Computed values

We ran PBEsol on the (001) facet of Bi1 Zr1 in #129 (12.6 Å film) and found that its DOS within ~0.2 eV of EF is 0.634 states/eV per atom.
We ran BEEF-vdW on the (010) surface of Bi2InSbTe6 in Imm2 (9.5 Å film) and found that its DOS within ~0.2 eV of EF is 0.589 states/eV per atom.
We ran HISS on B1 N1 Zr2 in #63 and found that its DOS within ~0.2 eV of EF is 0.239 states/eV per atom.
We ran r2SCAN on the (010) facet of Mo1 Ta2 Ti1 in #71 (6.9 Å film) and found that its DOS within ~0.2 eV of EF is 1.160 states/eV per atom.